DFT results

rev-vdW-DF2 run on solid Hf(C17H29)(C7H7) (C17H29 has SMILES CC(C)(C)c1cc(C(C)(C)C)[c-](C(C)(C)C)c1, C7H7 has SMILES C1=CC=C[CH-]C=C1), molecular crystal, space group P21/c, 4 formula units per primitive cell, hypothetical packing copied from the Zr analogue finished: Hf-C bond length (avg.) = 2.388 Å, nearest H–H distance between neighbouring molecules = 2.04 Å, nearest C–C distance between neighbouring molecules = 3.31 Å, shortest intermolecular d(C···H) = 2.84 Å